Calculated properties

| Crystal | System | Method | Remark | Net Ru growth per cycle (300 °C) [atoms/nm²] | Net Ru growth per cycle (400 °C) [atoms/nm²] |
|---|---|---|---|---|---|
| thermal ALD of Ru on the Ru(10-11) surface from bis(ethylcyclopentadienyl)ruthenium(II) and O<sub>3</sub> | doses: 10 Pa for 2 s then 100 Pa for 10 s, with 5 s purges | a mean-field microkinetic model on r²SCAN+rVV10//rev-vdW-DF2 (worse than guessing on published processes) | this model missed its lab check; the model has no sink for the precursor's carbon, so any that stays limits growth; saturation is unsure, as dense layers rebuild the surface; self-limited growth | 1.4 | 1.5 |